crystal; symmetry; system; experiment; functional; remark; result
cubic AcClS; F-43m; -1% (111) biaxial strain; -; PBEsol; -; "softest optical mode frequency at q = 0 (negative if unstable) 158.1 cm-1; average high-frequency dielectric constant 4.884; long-wavelength refractive index n∞ averaged over polarisation directions 2.210; Δn (ne − no) 0.002"
tetragonal ordered Sn₀.₂Si₀.₈C; I-4; -; -; GFN1-xTB (tight binding); -; softest optical mode frequency at q = 0 (negative if unstable) 185.4 cm-1
AuSnSb2; Cmmm; at 1 GPa; -; PET-OMat-S (machine-learned potential); -; softest optical mode frequency at q = 0 (negative if unstable) 52.82 cm-1
rhombohedral CuSe₂Y; R-3m; -; -; PET-MAD-S 1.6 (machine-learned potential); -; softest optical mode frequency at q = 0 (negative if unstable) 59.82 cm-1
rhombohedral KNbO₃; -; +3% strain applied along the [11-20] axis; unstrained KNbO3 (orthorhombic, Amm2): thermal conductivity 4 W/(m K); PBEsol; -; "softest optical mode frequency at q = 0 (negative if unstable) 127.3 cm-1; lattice thermal conductivity at 300 K, averaged over x, y and z 7.859 W/m·K; direction-averaged lattice contribution to the thermal conductivity at 300 K with every element isotopically pure 7.897 W/m·K"
orthorhombic Hf₂NZr; Cmmm; +2.4% strain applied along the [010] axis; -; HSE06; -; softest optical mode frequency at q = 0 (negative if unstable) 101.9 cm-1
monoclinic ordered PtSi₀.₇₅Ge₀.₂₅; Pm; -2% strain applied along the [001] axis; -; r2SCAN; -; softest optical mode frequency at q = 0 (negative if unstable) -30.28 cm-1
rhombohedral Ag₂Br₆GeSn; R3; -1.5% strain applied along the [0001] axis; -; HSE06; -; softest optical mode frequency at q = 0 (negative if unstable) 22.62 cm-1
trigonal O₆P₂Sr; P-31m; -; -; PET-MAD-S 1.6 (machine-learned potential); -; softest optical mode frequency at q = 0 (negative if unstable) 132.3 cm-1
hexagonal LiNbTe₂; P6₃/mmc; -; -; HSE06; -; softest optical mode frequency at q = 0 (negative if unstable) 35.30 cm-1
trigonal AgH₆InRu; P312; lattice fixed to that of KInRuH₆; -; r2SCAN; doubtful: this method may have relaxed the cell to another structure than the given one; softest optical mode frequency at q = 0 (negative if unstable) -94.51 cm-1
monoclinic Ag₅Sn; C2; -2% (100) biaxial strain; -; r2SCAN; -; softest optical mode frequency at q = 0 (negative if unstable) 62.58 cm-1
orthorhombic AlLuO₃; Imma; -; -; HSE06; -; softest optical mode frequency at q = 0 (negative if unstable) 78.98 cm-1
Ca3Bi2; P-3m1; -; -; HSE06; doubtful: it relaxed to a cell whose proportions differ from the given one's by over 8%; softest optical mode frequency at q = 0 (negative if unstable) 58.14 cm-1
orthorhombic AlB₂GaP₄; Amm2; -1% (001) biaxial strain; -; HSE06; -; softest optical mode frequency at q = 0 (negative if unstable) 110.6 cm-1
Ca3PbF8; Pm-3m; -; -; r2SCAN; -; "softest optical mode frequency at q = 0 (negative if unstable) 106.0 cm-1; average high-frequency dielectric constant 2.453; long-wavelength refractive index n∞ averaged over polarisation directions 1.566; Δn (ne − no) 0.000"
orthorhombic Ga₂InP₃; C222₁; -; -; r2SCAN; -; "softest optical mode frequency at q = 0 (negative if unstable) 74.83 cm-1; lattice thermal conductivity at 300 K, averaged over x, y and z 42.16 W/m·K; direction-averaged lattice contribution to the thermal conductivity at 300 K with every element isotopically pure 43.47 W/m·K"
tetragonal AgAlS₄Si; I-4; +1% biaxial strain parallel to (001), zero out-of-plane strain; -; r²SCAN+D4; -; "softest optical mode frequency at q = 0 (negative if unstable) 65.16 cm-1; average high-frequency dielectric constant 4.942; long-wavelength refractive index n∞ averaged over polarisation directions 2.223; Δn (ne − no) -0.017"
tetragonal NbNiPt₂; I-4m2; -; -; HSE06; -; softest optical mode frequency at q = 0 (negative if unstable) 131.6 cm-1
orthorhombic Ag₂GeTe₃; Cmc2₁; -; -; PBEsol; -; softest optical mode frequency at q = 0 (negative if unstable) 20.30 cm-1
tetragonal ordered Mg₀.₅Zn₀.₅O; P4/mmm; -1.5% strain applied along the [110] axis; -; PBEsol; -; "softest optical mode frequency at q = 0 (negative if unstable) 177.1 cm-1; lattice thermal conductivity at 300 K, averaged over x, y and z 17.77 W/m·K; in-plane (⊥ c) lattice thermal conductivity at 300 K 18.61 W/m·K; lattice thermal conductivity κL along c at 300 K 16.08 W/m·K; direction-averaged lattice contribution to the thermal conductivity at 300 K with every element isotopically pure 18.24 W/m·K"
GaAl4P4As; R3m; -; -; PBEsol; -; "softest optical mode frequency at q = 0 (negative if unstable) 55.46 cm-1; lattice thermal conductivity at 300 K, averaged over x, y and z 39.95 W/m·K; in-plane (⊥ c) lattice thermal conductivity at 300 K 47.41 W/m·K; lattice thermal conductivity κL along c at 300 K 25.02 W/m·K; direction-averaged lattice contribution to the thermal conductivity at 300 K with every element isotopically pure 40.35 W/m·K"
cubic AgAu₄Sn; F-43m; -; -; r2SCAN; -; softest optical mode frequency at q = 0 (negative if unstable) -53.03 cm-1
MgHgZn2Te4; P-4m2; -; -; PET-OMAD-S+D3(BJ) (machine-learned potential); -; softest optical mode frequency at q = 0 (negative if unstable) 22.86 cm-1